Simulation summary

tetragonal BiCaO₂I (I4mm, no. 107) by r²SCAN, static, by perturbation theory → zero-frequency second-order non-linear optical coefficient d of the powder 10.72 pm/V, largest static nonlinear optical coefficient d for parallel polarisations 12.71 pm/V
chalcopyrite AlCuS₂ (I4̄2d, no. 122) by r²SCAN, static, by perturbation theory → zero-frequency second-order non-linear optical coefficient d of the powder 4.61 pm/V, largest static nonlinear optical coefficient d for parallel polarisations 6.29 pm/V
tetragonal AgLi₄I₅ (I4̄, no. 82) by r²SCAN, static, by perturbation theory → zero-frequency second-order non-linear optical coefficient d of the powder 0.83 pm/V, largest static nonlinear optical coefficient d for parallel polarisations 1.14 pm/V